At the r2SCAN level, RbScTe2 (R-3m) (+1% uniaxial strain along [1-100]) shows an elastic strain energy of 0.500 meV atom⁻¹ and a uniaxial stress σ (positive in tension) of 0.466 GPa.